hybrid DFT (HSE06) run on V_Si near the interface of SiO2 on the polar faces of 4H-SiC, model 3, 0.6 Å into the 4H-SiC from interface 1, the Si face, (0001), of 4H-SiC against SiO2, at a site bonded to 3 C + 1 O (remark: one site in one model; the defect moves or rebonds away from this site; includes a wider rearrangement of the stack; its rebonding leaves an atom further out short of a bond; a broken-symmetry spin state; this method missed its lab check; includes rebonding) finished: vertical +1-to-0 level measured from the valence band maximum of 4H-SiC = 3.09 eV, E(q = 0, geometry of q = +1) − E(q = 0, relaxed geometry) = 1.24 eV, vertical 0-to-+1 level measured from the valence band maximum of 4H-SiC = 1.08 eV, E(q = +1, geometry of q = 0) − E(q = +1, relaxed geometry) = 0.78 eV, mass-weighted displacement ΔQ between charge states +1 and 0 = 14.5 amu^½ Å